Calculated properties

Q: What does optB88-vdW on rev-vdW-DF2 geometries give for an ordered monolayer of the thiol C11H25NS (R-SH → RS* + H*, R = 11-aminoundecyl, H* on a surface anion) on wurtzite ZnO, clean (101̄0) surface (3.98 molecules per nm², 2 per cell) (remark: not checked against measurements)?
A: The SAM formation energy per molecule vs the unfunctionalized surface and gas-phase precursor (negative if exothermic) is -3.20 eV.